DFT results

Compound	Case	Functional	Remark	Result
an O vacancy with 2 N in place of 2 O beside it near the interface of amorphous SiO2 on amorphous InGaZnO4	0.7 Å into the amorphous InGaZnO4 from interface 2	TASK	one site in one model; one charge is only metastable; its depth differs with its charge; the same calculation in HSE06 missed its lab check	transition level above valence band of amorphous InGaZnO4 (+3/+2) -0.92 eV; transition level above valence band of amorphous InGaZnO4 (0/-1) 2.92 eV
an O vacancy with added N near the interface of amorphous Al2O3 on amorphous InGaZnO4	2.5 Å into the amorphous InGaZnO4 from interface 2	HISS	one site in one model; a metastable level in HSE06; the glass itself may hold the carrier; the defect moves or rebonds away from this site; a nearby site is lower; a lower state of another sort isn't counted; includes a wider rearrangement of the stack; an unsure charge correction; the same calculation in HSE06 missed its lab check	transition level above valence band of amorphous InGaZnO4 (+4/+3) 3.50 eV
carbon on the oxygen site with added hydrogen near the interface of a-HfO2 on a-InGaZnO4	1.0 Å from interface 2 on the amorphous InGaZnO4 side	HSE06	one site in one model; one charge is only metastable; the glass itself may hold the carrier; the passivant doesn't stay bonded at the defect; includes a wider rearrangement of the stack; an unsure charge correction; this method missed its lab check	transition level above valence band of amorphous InGaZnO4 (+5/-1) 3.18 eV